| Compound | Symmetry | System | Theory | Remark | Result |
|---|---|---|---|---|---|
| wurtzite GaN | P63mc | interstitial W, net spin 1 μB at charge +5 and 0 μB at charge +4 | HISS | an unsure charge correction; such values missed their lab check | lattice relaxation energy in charge state +5, starting from the relaxed structure of charge state +4 0.73 eV; Huang-Rhys parameter for charge state +5, from the relaxed geometry of charge state +4 17; effective phonon energy ħΩ in charge state +5, along the +5/+4 configuration coordinate 39 meV; lattice relaxation energy in charge state +4, starting from the relaxed structure of charge state +5 0.73 eV; Huang-Rhys parameter for charge state +4, from the relaxed geometry of charge state +5 16; effective phonon energy ħΩ in charge state +4, along the +5/+4 configuration coordinate 40 meV |
| monoclinic hafnium(IV) oxide | - | Rh$_{Hf}$, net spin moment: 3 μB for charge +2, 2 μB for charge +1 | r2SCAN | the same atoms are lower as another defect; the spin is unsure; one charge would lose its carrier to a band; the host also self-traps holes; from an extrapolated curve; such barriers missed their lab check, and real ones can be far lower | Marcus hole-capture barrier, q = +1 0.19 eV |
| HI adsorbed on the clean RuAl(110) surface | - | coverage 1.00 per nm², reacted: split into I (on Ru) and H (on Ru), 1 I-H bond opened | RPBE | the same calculation in r2SCAN+rVV10 missed its lab check; other products may be lower | reactive adsorption energy from the gas (negative if exothermic) -2.23 eV |
| (101) surface of α-cristobalite SiO$_2$ with 4.9 Q³ silanols/nm² | - | gain peak (mostly the bend of OH bonded to Si) in the infrared difference spectrum (after less before, reacting groups only, field normal to the surface, 20 cm-1 line width) of the step O-H* + SiMe2(NMe2)2 → O-SiMe2(NMe2)* + HNMe2, 1.6 nm² surface cell | r2SCAN+rVV10 | not checked against measurements; the product may have lower forms | IR intensity gain per cell, expressed as a single line of equal peak height 69 km/mol |